Computed values

(101)-oriented α-cristobalite SiO2 with surface concentrations of 2.4 × 10¹⁴ OSi(CH3)3/cm² and 2.4 × 10¹⁴ OH/cm², O atom (in a molecule with no bond to the surface; bonded to H and C; accepting an H bond from O, donating an H bond to O) of intact adsorbed iPrOH, adsorbed at a surface density of 0.61 × 10¹⁴ per cm² by r2SCAN on r2SCAN+rVV10 geometries (remark: one of several forms of this termination) => ground-state Bader charge of O -1.19 e, O Bader charge (core-hole state, incl. hole charge) -0.73 e, Bader electron gain ΔN of the adsorbate in response to core ionization (overestimates the transferred charge) 0.12